Relaxed structures from a DFT study of Cr on Si's site at the C core of the basal 90° Shockley partial in SiC (P63mc)

They can include metastable forms and reference structures, such as a clean host or a free molecule. Learned potentials proposed many of the starting structures, and made any amorphous part.

The defect in the dipole's cell (C448CrSi447, charge -1, net moment 3 μB), relaxed in r2SCAN:
896
Lattice="19.5304 -20.1947 -1.4829 17.7455 20.1947 1.5496 0 0 12.3107" pbc="T T T"
C 7.027 -2.964 -0.067
Si 5.343 -2.249 -0.091
C 19.108 -17.969 -0.024
Si 20.903 -17.344 -0.026
C 15.692 -15.425 -0.005
C 20.987 -15.45 -0.005
Si 17.463 -14.803 -0.001
Si 22.777 -14.824 0
C 17.501 -12.908 0.017
C 22.816 -12.919 0.024
Si 15.736 -12.279 0.019
Si 21.042 -12.285 0.023
Si 26.389 -12.307 0.045
C 10.429 -10.42 0.026
C 15.737 -10.398 0.035
C 21.053 -10.39 0.039
C 26.399 -10.391 0.05
Si 13.963 -9.783 0.035
Si 19.272 -9.76 0.04
Si 24.62 -9.742 0.047
C 8.648 -7.956 0.008
Si 10.422 -7.364 0.038
C 31.816 -5.314 0.033
Si 6.942 -4.848 -0.024
Si 28.181 -4.562 0.04
C 33.743 -2.811 0.004
C 28.171 -2.592 0.014
Si 31.972 -2.145 -0.006
C 13.941 -7.904 0.051
C 19.25 -7.863 0.057
C 24.616 -7.827 0.06
C 29.974 -7.819 0.052
Si 15.696 -7.262 0.058
Si 21.022 -7.228 0.061
Si 26.4 -7.169 0.061
C 10.414 -5.514 0.06
C 15.644 -5.379 0.079
C 20.966 -5.338 0.079
C 26.384 -5.251 0.073
Si 12.145 -4.83 0.078
Si 17.392 -4.728 0.083
Si 22.737 -4.689 0.084
C 12.094 -2.95 0.119
C 17.276 -2.837 0.102
C 22.615 -2.798 0.106
Si 10.336 -2.442 0.142
Si 15.481 -2.22 0.115
Si 20.79 -2.185 0.103
Si 26.216 -2.063 0.111
C 15.257 -0.335 0.134
C 20.563 -0.303 0.117
Si 18.762 0.322 0.113
C 25.812 -0.221 0.235
Si 13.424 0.273 0.19
Si 24.034 0.364 0.156
C 9.918 -0.611 0.394
C 8.383 -0.532 1.143
C 2.94 -0.317 1.421
C 29.643 -0.19 1.375
Si 4.765 0.297 1.376
C 4.941 2.187 1.437
Si 6.778 2.772 1.444
Si 18.246 -17.333 1.517
C 23.659 -15.469 1.536
C 18.331 -15.441 1.535
Si 14.833 -14.78 1.537
Si 20.111 -14.812 1.538
Si 7.768 -7.356 1.541
C 7.782 -5.498 1.526
C 4.443 -2.874 1.456
C 31.005 -2.757 1.543
Si 7.909 -2.386 1.462
Si 2.718 -2.213 1.459
Si 34.674 -2.184 1.537
Si 29.211 -2.036 1.521
C 34.89 -0.291 1.509
Si 36.689 0.333 1.514
Si 31.418 0.384 1.465
C 31.591 2.275 1.516
Si 33.361 2.88 1.526
Si 28.165 3.011 1.535
C 6.822 4.68 1.496
C 28.179 4.866 1.55
Si 29.948 5.444 1.549
C 12.207 9.783 1.549
Si 10.43 10.446 1.542
C 15.802 12.311 1.532
C 21.102 12.284 1.537
Si 17.586 12.932 1.53
Si 22.874 12.887 1.538
Si 12.243 12.98 1.53
C 17.648 14.825 1.511
C 22.915 14.767 1.517
Si 14.101 15.488 1.509
Si 19.438 15.452 1.507
C 19.561 17.35 1.478
Si 17.816 17.996 1.48
C 14.858 -12.896 1.555
C 20.153 -12.912 1.558
C 25.489 -12.942 1.577
Si 13.091 -12.277 1.556
Si 18.383 -12.283 1.559
Si 23.713 -12.291 1.568
C 13.088 -10.409 1.57
C 18.389 -10.394 1.576
C 23.726 -10.386 1.582
Si 11.313 -9.812 1.568
Si 16.613 -9.767 1.577
Si 21.942 -9.752 1.582
Si 27.292 -9.739 1.592
C 11.302 -7.95 1.578
C 16.588 -7.877 1.594
C 21.928 -7.849 1.597
C 27.297 -7.813 1.598
Si 13.054 -7.303 1.593
Si 18.351 -7.243 1.599
Si 23.707 -7.204 1.601
Si 29.08 -7.161 1.59
C 13.019 -5.429 1.617
C 18.293 -5.356 1.618
C 23.664 -5.308 1.617
C 29.094 -5.23 1.58
Si 9.545 -4.928 1.602
Si 14.754 -4.756 1.623
Si 20.052 -4.712 1.621
Si 30.926 -4.653 1.569
Si 25.445 -4.638 1.62
C 14.653 -2.869 1.65
C 19.929 -2.821 1.64
C 25.346 -2.744 1.648
Si 18.122 -2.201 1.643
Si 23.483 -2.151 1.648
C 10.481 2.153 1.608
C 15.932 2.201 1.638
C 21.243 2.23 1.63
C 26.429 2.386 1.623
Si 12.287 2.763 1.628
Si 17.696 2.836 1.628
Si 22.986 2.872 1.628
C 12.236 4.678 1.594
C 17.611 4.726 1.603
C 22.919 4.759 1.602
Si 8.628 5.297 1.556
Si 14.018 5.333 1.595
Si 19.378 5.363 1.599
Si 24.665 5.424 1.591
C 8.636 7.228 1.552
C 13.992 7.243 1.574
C 19.338 7.258 1.579
C 24.642 7.297 1.577
C 29.955 7.317 1.565
Si 12.204 7.87 1.566
Si 17.558 7.879 1.575
Si 22.869 7.89 1.577
Si 28.179 7.915 1.567
C 17.551 9.771 1.556
C 22.856 9.764 1.562
Si 15.777 10.409 1.55
Si 21.09 10.395 1.556
Si 26.398 10.374 1.567
C 9.566 -3.097 1.661
Si 12.871 -2.259 1.667
C 12.588 -0.401 1.724
C 17.91 -0.317 1.654
C 23.198 -0.278 1.685
Si 16.097 0.306 1.668
Si 21.409 0.337 1.658
Si 26.631 0.529 1.811
Cr 10.558 0.162 1.962
Si 7.489 0.215 2.788
C 5.622 -0.358 2.887
Si 28.819 0.54 2.884
Si 6.937 -4.858 3.05
C 7.015 -2.983 3.002
Si 5.336 -2.254 2.983
C 32.252 -0.262 3.014
Si 2.077 0.322 2.969
Si 34.042 0.348 3.044
C 7.678 2.106 2.98
C 2.245 2.214 2.99
Si 4.056 2.828 2.984
Si 5.931 5.336 3.036
C 20.293 14.808 3.05
Si 22.073 15.422 3.047
Si 16.781 15.466 3.046
C 16.902 17.363 3.024
C 19.108 -17.97 3.054
Si 20.903 -17.345 3.052
C 20.986 -15.45 3.073
C 15.692 -15.425 3.073
Si 17.463 -14.803 3.077
Si 22.777 -14.825 3.078
C 17.501 -12.908 3.095
C 22.816 -12.919 3.101
Si 15.736 -12.279 3.096
Si 21.042 -12.285 3.1
Si 26.389 -12.308 3.123
C 10.429 -10.42 3.104
C 15.737 -10.398 3.112
C 21.053 -10.39 3.117
C 26.399 -10.391 3.128
Si 13.963 -9.783 3.113
Si 19.272 -9.76 3.118
Si 24.62 -9.742 3.125
C 8.648 -7.955 3.086
C 13.941 -7.904 3.129
C 19.25 -7.863 3.135
C 24.616 -7.827 3.137
C 29.974 -7.82 3.129
Si 10.421 -7.363 3.117
Si 15.696 -7.261 3.136
Si 21.022 -7.228 3.139
Si 26.4 -7.169 3.139
C 10.412 -5.513 3.141
C 31.816 -5.315 3.11
Si 28.181 -4.562 3.117
C 33.743 -2.811 3.081
C 28.171 -2.592 3.091
Si 31.972 -2.145 3.071
C 34.211 2.239 3.063
C 29.01 2.396 3.058
Si 9.538 2.699 3.124
Si 30.765 2.937 3.061
C 9.524 4.638 3.116
C 14.931 4.71 3.14
C 20.272 4.737 3.142
C 25.544 4.827 3.131
C 30.814 4.815 3.084
Si 11.32 5.3 3.124
Si 16.706 5.352 3.137
Si 22.03 5.378 3.137
Si 27.301 5.459 3.097
C 11.31 7.225 3.106
C 16.67 7.252 3.116
C 21.994 7.266 3.118
C 27.294 7.323 3.104
Si 9.531 7.872 3.092
Si 14.884 7.874 3.11
Si 20.22 7.881 3.115
Si 25.52 7.906 3.113
C 9.537 9.794 3.082
C 14.882 9.774 3.092
C 20.208 9.767 3.097
C 25.511 9.77 3.107
Si 13.105 10.421 3.086
Si 18.439 10.403 3.092
Si 23.738 10.382 3.099
C 13.128 12.331 3.071
C 18.459 12.3 3.072
C 23.74 12.257 3.082
Si 14.921 12.947 3.068
Si 20.236 12.918 3.071
C 14.979 14.842 3.051
C 15.643 -5.378 3.159
C 20.966 -5.338 3.156
C 26.384 -5.251 3.15
Si 12.138 -4.82 3.159
Si 17.39 -4.727 3.161
Si 22.737 -4.689 3.161
C 12.079 -2.932 3.202
C 17.272 -2.836 3.181
C 22.615 -2.798 3.184
Si 10.314 -2.415 3.229
Si 15.476 -2.219 3.189
Si 20.789 -2.185 3.181
Si 26.216 -2.063 3.189
C 15.241 -0.335 3.216
C 20.562 -0.303 3.195
Si 13.395 0.273 3.241
Si 18.761 0.322 3.19
Si 24.034 0.365 3.233
C 13.232 2.17 3.182
C 18.599 2.215 3.17
C 23.861 2.258 3.171
Si 15.009 2.815 3.17
Si 20.353 2.849 3.165
Si 25.57 2.96 3.16
C 25.812 -0.221 3.313
C 9.761 -0.591 3.638
C 8.266 -0.585 4.229
C 4.441 -2.877 4.534
Si 7.87 -2.414 4.544
Si 2.716 -2.214 4.537
C 2.934 -0.318 4.5
C 29.643 -0.19 4.453
Si 4.757 0.294 4.457
Si 31.418 0.383 4.543
C 4.937 2.184 4.517
Si 6.774 2.771 4.526
C 18.015 19.892 4.534
Si 18.247 -17.334 4.595
C 23.658 -15.469 4.613
C 18.331 -15.441 4.612
Si 14.833 -14.78 4.615
Si 20.111 -14.812 4.615
C 14.858 -12.896 4.632
C 20.153 -12.912 4.635
Si 13.091 -12.277 4.634
Si 18.383 -12.283 4.637
Si 23.713 -12.291 4.646
C 13.088 -10.409 4.648
Si 11.313 -9.812 4.646
Si 7.767 -7.356 4.619
C 7.779 -5.498 4.605
Si 30.927 -4.653 4.647
C 31.005 -2.757 4.621
Si 34.674 -2.184 4.615
Si 29.212 -2.036 4.599
C 34.89 -0.291 4.586
Si 36.689 0.333 4.592
C 31.591 2.275 4.594
Si 33.361 2.88 4.604
Si 28.165 3.011 4.613
C 6.82 4.679 4.574
C 28.179 4.866 4.627
Si 8.626 5.294 4.637
Si 29.948 5.444 4.626
C 8.636 7.226 4.631
C 29.955 7.317 4.642
Si 12.204 7.868 4.643
Si 28.179 7.915 4.645
C 12.207 9.782 4.627
C 17.551 9.771 4.633
C 22.856 9.764 4.64
Si 10.43 10.445 4.62
Si 15.777 10.409 4.628
Si 21.089 10.394 4.634
Si 26.398 10.374 4.645
C 15.802 12.311 4.61
C 21.101 12.282 4.614
Si 17.586 12.932 4.608
Si 22.872 12.884 4.616
Si 12.243 12.98 4.608
C 17.648 14.825 4.589
C 22.911 14.762 4.594
Si 14.101 15.488 4.587
Si 19.437 15.452 4.584
C 19.56 17.349 4.555
Si 17.815 17.996 4.557
C 25.489 -12.941 4.654
C 18.389 -10.394 4.653
C 23.726 -10.386 4.66
Si 16.613 -9.766 4.655
Si 21.942 -9.752 4.66
Si 27.292 -9.74 4.67
C 11.302 -7.949 4.656
C 16.588 -7.877 4.672
C 21.928 -7.849 4.675
C 27.297 -7.813 4.675
Si 13.054 -7.301 4.669
Si 18.351 -7.242 4.676
Si 23.707 -7.204 4.679
Si 29.08 -7.161 4.667
C 13.017 -5.426 4.694
C 18.293 -5.355 4.695
C 23.664 -5.308 4.695
C 29.094 -5.229 4.657
Si 9.543 -4.924 4.682
Si 14.751 -4.753 4.7
Si 20.052 -4.712 4.699
Si 25.445 -4.638 4.697
C 9.55 -3.091 4.747
C 14.646 -2.86 4.728
C 19.929 -2.82 4.717
C 25.346 -2.744 4.726
Si 12.862 -2.26 4.75
Si 18.121 -2.2 4.719
Si 23.483 -2.151 4.725
C 17.908 -0.316 4.731
Si 16.095 0.308 4.742
Si 21.409 0.337 4.735
C 10.505 2.092 4.719
C 15.93 2.202 4.714
C 21.243 2.23 4.708
C 26.429 2.386 4.701
Si 12.301 2.772 4.712
Si 17.695 2.836 4.704
Si 22.986 2.872 4.706
C 12.234 4.675 4.674
C 17.611 4.726 4.68
C 22.919 4.759 4.679
Si 14.019 5.333 4.673
Si 19.378 5.363 4.676
Si 24.665 5.424 4.669
C 13.991 7.241 4.652
C 19.338 7.257 4.656
C 24.642 7.298 4.655
Si 17.558 7.879 4.652
Si 22.869 7.89 4.654
C 12.557 -0.378 4.826
C 23.198 -0.278 4.763
Si 26.631 0.529 4.889
Si 10.698 0.197 4.985
Si 7.469 0.2 5.851
C 5.61 -0.362 5.971
Si 2.075 0.321 6.049
Si 28.819 0.54 5.961
C 19.108 -17.97 6.132
Si 20.903 -17.345 6.13
Si 6.932 -4.862 6.133
C 7.003 -2.992 6.09
Si 5.329 -2.257 6.066
Si 31.972 -2.145 6.149
C 32.252 -0.262 6.091
Si 34.042 0.348 6.122
C 7.68 2.102 6.053
C 2.243 2.213 6.069
C 34.211 2.239 6.141
C 29.01 2.396 6.135
Si 4.055 2.828 6.063
Si 30.765 2.937 6.138
Si 5.93 5.337 6.114
C 13.128 12.331 6.149
C 18.459 12.299 6.15
Si 14.921 12.947 6.146
Si 20.235 12.917 6.149
C 14.979 14.842 6.129
C 20.291 14.806 6.128
Si 22.072 15.419 6.125
Si 16.781 15.466 6.124
C 16.902 17.363 6.101
C 20.986 -15.45 6.151
C 15.692 -15.425 6.151
Si 17.463 -14.803 6.154
Si 22.777 -14.825 6.156
C 17.501 -12.908 6.172
C 22.816 -12.919 6.179
Si 15.736 -12.279 6.174
Si 21.042 -12.285 6.178
Si 26.389 -12.308 6.2
C 10.429 -10.42 6.181
C 15.737 -10.398 6.19
C 21.053 -10.39 6.195
C 26.4 -10.391 6.205
Si 13.963 -9.783 6.19
Si 19.272 -9.759 6.196
Si 24.62 -9.742 6.202
C 8.648 -7.955 6.164
C 13.941 -7.903 6.206
C 19.25 -7.863 6.212
C 24.616 -7.827 6.215
C 29.974 -7.819 6.207
Si 10.421 -7.362 6.194
Si 15.696 -7.26 6.213
Si 21.022 -7.228 6.216
Si 26.4 -7.169 6.217
C 10.412 -5.512 6.218
C 15.643 -5.376 6.235
C 20.966 -5.338 6.234
C 26.384 -5.251 6.228
C 31.816 -5.315 6.188
Si 12.139 -4.82 6.237
Si 17.391 -4.727 6.238
Si 22.737 -4.688 6.239
Si 28.181 -4.562 6.195
C 33.743 -2.811 6.159
C 28.171 -2.592 6.169
C 18.599 2.215 6.247
C 23.861 2.258 6.249
Si 9.54 2.696 6.214
Si 15.016 2.818 6.249
Si 20.354 2.849 6.242
Si 25.57 2.96 6.238
C 9.525 4.63 6.192
C 14.933 4.711 6.218
C 20.273 4.737 6.219
C 25.544 4.827 6.209
C 30.814 4.815 6.161
Si 11.319 5.299 6.204
Si 16.708 5.353 6.214
Si 22.03 5.378 6.215
Si 27.301 5.459 6.175
C 11.31 7.224 6.184
C 16.67 7.253 6.194
C 21.994 7.266 6.196
C 27.294 7.323 6.182
Si 9.531 7.872 6.17
Si 14.884 7.874 6.188
Si 20.22 7.881 6.192
Si 25.52 7.906 6.191
C 9.537 9.794 6.159
C 14.882 9.774 6.17
C 20.207 9.766 6.175
C 25.511 9.77 6.185
Si 13.105 10.42 6.164
Si 18.439 10.403 6.169
Si 23.738 10.381 6.177
C 23.739 12.256 6.16
C 12.08 -2.934 6.281
C 17.272 -2.835 6.258
C 22.615 -2.798 6.261
Si 10.317 -2.406 6.313
Si 15.478 -2.219 6.268
Si 20.79 -2.185 6.258
Si 26.216 -2.063 6.266
C 15.245 -0.334 6.292
C 20.562 -0.303 6.271
Si 13.419 0.279 6.336
Si 18.762 0.322 6.266
Si 24.035 0.365 6.311
C 13.24 2.172 6.264
C 25.812 -0.221 6.391
C 9.887 -0.574 6.626
C 8.306 -0.561 7.273
C 29.643 -0.19 7.53
Si 4.756 0.294 7.536
C 4.437 -2.877 7.615
Si 7.889 -2.395 7.608
Si 2.714 -2.214 7.617
C 2.933 -0.318 7.58
Si 31.418 0.384 7.62
C 4.938 2.185 7.594
Si 6.777 2.771 7.6
C 19.559 17.349 7.633
Si 17.815 17.996 7.635
C 18.014 19.892 7.612
Si 18.246 -17.333 7.673
C 23.658 -15.469 7.691
C 18.331 -15.441 7.69
Si 14.833 -14.78 7.693
Si 20.111 -14.811 7.693
C 14.858 -12.896 7.71
C 20.153 -12.912 7.713
C 25.488 -12.941 7.732
Si 13.091 -12.277 7.711
Si 18.383 -12.283 7.714
Si 23.713 -12.291 7.723
C 13.088 -10.409 7.725
C 18.389 -10.394 7.731
C 23.726 -10.386 7.737
Si 11.313 -9.813 7.723
Si 16.613 -9.766 7.732
Si 21.942 -9.752 7.737
Si 27.292 -9.739 7.747
C 11.303 -7.95 7.733
C 16.588 -7.876 7.749
Si 7.768 -7.356 7.697
Si 13.054 -7.302 7.746
Si 29.08 -7.161 7.745
C 7.781 -5.499 7.683
C 29.094 -5.229 7.735
Si 30.927 -4.653 7.724
C 31.005 -2.757 7.699
Si 34.674 -2.184 7.693
Si 29.212 -2.036 7.677
C 34.891 -0.291 7.665
Si 36.689 0.333 7.671
C 31.591 2.275 7.672
Si 33.361 2.88 7.681
Si 28.165 3.011 7.691
C 6.82 4.68 7.651
C 28.179 4.865 7.705
Si 8.627 5.293 7.713
Si 24.665 5.424 7.747
Si 29.947 5.444 7.704
C 8.636 7.225 7.707
C 13.991 7.242 7.73
C 19.338 7.258 7.734
C 24.642 7.298 7.732
C 29.954 7.317 7.72
Si 12.204 7.869 7.721
Si 17.558 7.879 7.73
Si 22.869 7.89 7.732
Si 28.179 7.914 7.722
C 12.207 9.782 7.704
C 17.551 9.771 7.711
C 22.856 9.764 7.718
Si 10.43 10.446 7.697
Si 15.777 10.409 7.706
Si 21.089 10.394 7.711
Si 26.398 10.374 7.723
C 15.801 12.311 7.688
C 21.099 12.281 7.692
Si 17.585 12.932 7.685
Si 22.871 12.882 7.694
Si 12.243 12.98 7.685
C 17.647 14.825 7.666
C 22.907 14.759 7.673
Si 14.102 15.488 7.665
Si 19.437 15.451 7.662
C 21.928 -7.849 7.753
C 27.297 -7.813 7.753
Si 18.352 -7.242 7.754
Si 23.707 -7.204 7.756
C 13.019 -5.427 7.771
C 18.293 -5.355 7.772
C 23.664 -5.308 7.772
Si 9.543 -4.922 7.758
Si 14.752 -4.754 7.778
Si 20.053 -4.712 7.776
Si 25.445 -4.638 7.775
C 9.557 -3.09 7.823
C 14.65 -2.861 7.806
C 19.929 -2.821 7.795
C 25.346 -2.744 7.803
Si 12.867 -2.26 7.828
Si 18.123 -2.201 7.797
Si 23.483 -2.151 7.803
C 17.911 -0.316 7.807
C 23.199 -0.278 7.84
Si 16.101 0.309 7.821
Si 21.409 0.337 7.812
C 10.508 2.088 7.799
C 15.933 2.202 7.792
C 21.243 2.23 7.785
C 26.429 2.386 7.778
Si 12.303 2.772 7.793
Si 17.698 2.837 7.783
Si 22.986 2.872 7.783
C 12.235 4.675 7.752
C 17.612 4.727 7.758
C 22.919 4.759 7.757
Si 14.02 5.334 7.751
Si 19.378 5.364 7.754
C 12.576 -0.376 7.907
Si 26.631 0.529 7.967
Si 10.708 0.189 8.052
Si 7.495 0.209 8.917
C 5.625 -0.359 9.043
Si 28.819 0.54 9.039
Si 5.336 -2.253 9.14
Si 2.079 0.322 9.129
C 7.686 2.108 9.128
C 2.244 2.214 9.147
Si 4.056 2.828 9.14
C 19.108 -17.969 9.21
Si 20.903 -17.344 9.207
C 15.692 -15.425 9.228
C 20.986 -15.45 9.228
Si 17.463 -14.803 9.232
Si 22.777 -14.824 9.233
C 17.501 -12.908 9.25
C 8.648 -7.955 9.242
Si 6.936 -4.854 9.207
C 7.014 -2.979 9.161
C 33.743 -2.811 9.237
C 28.171 -2.592 9.247
Si 31.972 -2.145 9.227
C 32.252 -0.262 9.169
Si 34.042 0.348 9.2
C 34.211 2.24 9.218
C 29.01 2.396 9.213
Si 30.765 2.937 9.216
C 30.814 4.815 9.239
Si 5.93 5.338 9.191
Si 9.531 7.874 9.246
C 9.538 9.795 9.236
C 14.883 9.774 9.247
Si 13.105 10.421 9.241
Si 18.438 10.403 9.247
C 13.128 12.331 9.227
C 18.458 12.299 9.228
C 23.739 12.256 9.238
Si 14.921 12.947 9.224
Si 20.235 12.917 9.227
C 14.979 14.842 9.206
C 20.291 14.806 9.206
Si 22.07 15.42 9.204
Si 16.781 15.466 9.202
C 16.902 17.363 9.18
C 22.816 -12.919 9.257
Si 15.737 -12.279 9.252
Si 21.042 -12.285 9.256
Si 26.389 -12.306 9.277
C 10.429 -10.42 9.259
C 15.737 -10.398 9.267
C 21.053 -10.39 9.272
C 26.399 -10.39 9.283
Si 13.963 -9.783 9.267
Si 19.272 -9.759 9.273
Si 24.619 -9.741 9.28
C 13.942 -7.904 9.283
C 19.25 -7.863 9.29
C 24.616 -7.826 9.293
C 29.974 -7.819 9.285
Si 10.422 -7.364 9.271
Si 15.697 -7.261 9.291
Si 21.022 -7.228 9.294
Si 26.4 -7.168 9.294
C 10.414 -5.514 9.293
C 15.644 -5.377 9.312
C 20.966 -5.338 9.311
C 26.384 -5.251 9.306
C 31.816 -5.314 9.266
Si 12.141 -4.823 9.313
Si 17.392 -4.728 9.315
Si 22.737 -4.689 9.316
Si 28.181 -4.562 9.272
C 17.275 -2.836 9.335
C 22.615 -2.798 9.339
Si 15.482 -2.219 9.346
Si 20.79 -2.185 9.335
Si 26.216 -2.063 9.344
C 20.564 -0.303 9.349
Si 18.764 0.322 9.344
C 13.244 2.172 9.343
C 18.6 2.215 9.325
C 23.861 2.258 9.327
Si 9.546 2.699 9.291
Si 15.018 2.819 9.328
Si 20.354 2.85 9.32
Si 25.57 2.96 9.316
C 9.527 4.633 9.269
C 14.934 4.712 9.296
C 20.273 4.737 9.297
C 25.544 4.827 9.287
Si 11.32 5.302 9.282
Si 16.709 5.354 9.292
Si 22.03 5.378 9.293
Si 27.301 5.459 9.252
C 11.31 7.225 9.262
C 16.67 7.253 9.271
C 21.995 7.266 9.274
C 27.294 7.323 9.26
Si 14.885 7.875 9.266
Si 20.22 7.881 9.27
Si 25.52 7.906 9.268
C 20.207 9.766 9.253
C 25.511 9.77 9.262
Si 23.738 10.381 9.255
C 12.085 -2.937 9.357
Si 10.324 -2.408 9.387
C 15.254 -0.334 9.37
Si 13.433 0.279 9.416
Si 24.034 0.365 9.389
C 25.812 -0.221 9.468
C 9.903 -0.572 9.691
C 8.32 -0.553 10.348
C 29.643 -0.19 10.608
Si 4.774 0.295 10.613
C 4.446 -2.873 10.693
Si 7.898 -2.388 10.683
Si 2.72 -2.213 10.695
C 2.944 -0.317 10.659
C 34.89 -0.291 10.742
Si 36.688 0.333 10.748
Si 31.418 0.384 10.698
C 4.942 2.186 10.671
C 31.591 2.275 10.75
Si 6.779 2.774 10.675
C 6.821 4.682 10.727
C 17.648 14.825 10.745
Si 14.101 15.488 10.742
Si 19.437 15.452 10.74
C 19.56 17.35 10.713
Si 17.815 17.996 10.714
C 18.015 19.892 10.692
Si 18.246 -17.333 10.751
C 23.659 -15.469 10.768
C 18.331 -15.441 10.768
Si 14.833 -14.78 10.77
Si 20.111 -14.811 10.771
C 14.858 -12.896 10.788
C 20.153 -12.912 10.791
C 25.49 -12.941 10.809
Si 13.091 -12.277 10.789
Si 18.383 -12.283 10.792
Si 23.713 -12.291 10.801
C 13.089 -10.409 10.803
C 18.389 -10.394 10.809
C 23.726 -10.386 10.815
Si 11.313 -9.813 10.801
Si 16.613 -9.767 10.81
Si 21.942 -9.752 10.815
Si 27.292 -9.739 10.825
C 11.303 -7.95 10.81
C 16.588 -7.877 10.827
C 21.928 -7.849 10.83
C 27.297 -7.813 10.831
Si 7.767 -7.354 10.775
Si 13.055 -7.304 10.823
Si 18.352 -7.243 10.832
Si 23.707 -7.204 10.834
Si 29.08 -7.161 10.823
C 7.78 -5.496 10.76
C 13.021 -5.431 10.846
C 29.094 -5.229 10.813
Si 9.544 -4.928 10.832
Si 30.926 -4.653 10.802
C 31.005 -2.757 10.776
Si 34.674 -2.184 10.771
Si 29.211 -2.036 10.754
Si 33.361 2.88 10.759
Si 28.165 3.011 10.768
C 12.237 4.678 10.829
C 17.612 4.727 10.835
C 22.919 4.759 10.835
C 28.179 4.865 10.783
Si 8.625 5.302 10.786
Si 14.021 5.334 10.829
Si 19.378 5.364 10.832
Si 24.665 5.424 10.824
Si 29.948 5.444 10.782
C 8.635 7.231 10.782
C 13.992 7.243 10.807
C 19.338 7.258 10.812
C 24.642 7.297 10.81
C 29.955 7.317 10.798
Si 12.204 7.87 10.799
Si 17.559 7.879 10.808
Si 22.869 7.89 10.81
Si 28.179 7.914 10.8
C 12.207 9.783 10.782
C 17.551 9.771 10.789
C 22.856 9.764 10.796
Si 10.43 10.446 10.775
Si 15.777 10.409 10.783
Si 21.089 10.395 10.789
Si 26.398 10.374 10.801
C 15.802 12.311 10.765
C 21.101 12.283 10.77
Si 17.586 12.932 10.763
Si 22.872 12.885 10.771
Si 12.243 12.98 10.763
C 22.91 14.763 10.75
C 18.294 -5.356 10.85
C 23.664 -5.308 10.85
Si 14.754 -4.755 10.855
Si 20.053 -4.712 10.854
Si 25.445 -4.638 10.853
C 9.56 -3.1 10.891
C 14.654 -2.862 10.883
C 19.93 -2.821 10.873
C 25.346 -2.744 10.881
Si 12.873 -2.264 10.903
Si 18.124 -2.201 10.875
Si 23.483 -2.151 10.881
C 17.915 -0.316 10.885
C 23.198 -0.278 10.918
Si 16.105 0.308 10.901
Si 21.409 0.337 10.891
C 10.51 2.094 10.873
C 15.935 2.202 10.871
C 21.243 2.23 10.863
C 26.429 2.386 10.856
Si 12.306 2.775 10.871
Si 17.698 2.837 10.861
Si 22.986 2.872 10.861
C 12.588 -0.379 10.978
Si 26.631 0.529 11.044
Si 10.739 0.199 11.112
Si 7.525 0.224 12.004
C 5.647 -0.356 12.128
Si 28.818 0.54 12.117
C 32.252 -0.262 12.247
Si 2.079 0.323 12.203
C 7.689 2.117 12.205
C 2.245 2.214 12.224
Si 4.057 2.829 12.217
Si 34.041 0.348 12.277
C 34.211 2.24 12.296
C 29.01 2.396 12.291
Si 30.765 2.937 12.294
C 9.523 4.651 12.336
C 30.814 4.815 12.317
Si 5.931 5.337 12.269
Si 27.301 5.459 12.33
C 11.311 7.228 12.339
C 16.67 7.253 12.349
C 27.294 7.323 12.337
Si 9.531 7.874 12.324
Si 14.885 7.875 12.344
Si 20.22 7.882 12.348
Si 25.519 7.906 12.346
C 9.537 9.795 12.314
C 14.882 9.775 12.325
C 20.208 9.767 12.331
C 25.511 9.769 12.34
Si 13.105 10.421 12.319
Si 18.439 10.403 12.325
Si 23.738 10.382 12.332
C 13.128 12.332 12.304
C 18.459 12.3 12.306
C 23.74 12.257 12.315
Si 14.921 12.947 12.301
Si 20.236 12.918 12.304
C 14.979 14.842 12.284
C 20.293 14.808 12.284
Si 22.074 15.423 12.281
Si 16.781 15.466 12.28
C 16.901 17.363 12.258
C 13.243 2.17 12.419
C 18.599 2.215 12.403
C 23.861 2.258 12.404
Si 9.543 2.723 12.361
Si 15.015 2.817 12.405
Si 20.354 2.849 12.399
Si 25.57 2.96 12.393
C 14.934 4.711 12.373
C 20.273 4.737 12.375
C 25.544 4.827 12.364
Si 11.321 5.306 12.359
Si 16.708 5.353 12.37
Si 22.03 5.378 12.37
C 21.994 7.266 12.352
C 18.016 19.892 13.767
